DFT results

amorphous Ga₂O₃ (a-Ga₂O₃), Ga atom (bonded to 4 O; to 5 O without the defect; 3.47 Å from the defect) at an O vacancy (charge 0; the missing O was bonded to 3 Ga; nearest metals Ga at 1.6 Å, Ga at 1.7 Å, Ga at 1.8 Å, Ga at 3.2 Å and Ga at 3.4 Å); r2SCAN (remark: not checked against measurements; a learned potential made the glass; with the core hole its sign may differ); initial-state Ga 1s core-level binding energy shift relative to the Ga average in the defect-free film 0.37 eV; Ga 1s binding energy shift without final-state effects, relative to the same atom in the absence of the defect 0.13 eV
amorphous InGaZnO_x (In/Ga/Zn molar ratio 2/1/3), Ga atom (bonded to 4 O; to 5 O without the defect; 3.48 Å from the defect) at an O vacancy holding one H (charge -1; as H on metal; the missing O was bonded to 3 In and 1 Zn; nearest metals In at 2.0 Å, In at 2.1 Å, Zn at 2.4 Å, Zn at 3.2 Å and Zn at 3.2 Å); r2SCAN (remark: not checked against measurements; a learned potential made the glass; it may ionize in a larger cell; metals trap two of the electrons, and in HSE06 such forms are almost never as stable as charge +1; includes a lasting rearrangement of the glass; without the cell's charged background, about 0.2 eV higher per unit of positive charge; with the core hole its sign may differ); initial-state Ga 1s core-level binding energy shift relative to the Ga average in the defect-free film 0.29 eV; Ga 1s binding energy shift without final-state effects, relative to the same atom in the absence of the defect 0.40 eV
non-crystalline In-Ga oxide of metal composition In:Ga = 1:1, Ga atom (bonded to 5 O and 1 H; to 4 O without the defect; 1.97 Å from the defect) at an O vacancy with one H 2.1 Å away (charge -1; as H on metal; the missing O was bonded to 3 Ga; the metals nearest to the vacant site are Ga at 1.7 Å, In at 1.7 Å, Ga at 2.7 Å, Ga at 3.3 Å and Ga at 3.4 Å); r2SCAN (remark: not checked against measurements; a learned potential made the glass; metals trap two of the electrons, and in HSE06 such forms are almost never as stable as charge +1; includes a lasting rearrangement of the glass; without the cell's charged background, about 0.2 eV higher per unit of positive charge; with the core hole its sign may differ); initial-state Ga 1s core-level binding energy shift relative to the Ga average in the defect-free film 0.29 eV; Ga 1s binding energy shift without final-state effects, relative to the same atom in the absence of the defect 0.22 eV
amorphous In-Ga oxide (In:Ga = 1:5), Ga atom (with a share of the trapped electrons; neighbours O at 1.88, 1.91 and 1.93 Å; nearest metal In at 2.63 Å; 2.63 Å from the defect) at interstitial H (charge -1; as a hydroxyl; nearest metals Ga at 2.5 Å, Ga at 2.5 Å, Ga at 2.6 Å, Ga at 2.6 Å and Ga at 2.9 Å); r2SCAN (remark: not checked against measurements; a learned potential made the glass; metals trap two of the electrons, and in HSE06 such forms are almost never as stable as charge +1; includes a lasting rearrangement of the glass; without the cell's charged background, about 0.2 eV higher per unit of positive charge; with the core hole its sign may differ); initial-state Ga 1s core-level binding energy shift relative to the Ga average in the defect-free film 0.08 eV; Ga 1s binding energy shift without final-state effects, relative to the same atom in the absence of the defect -0.01 eV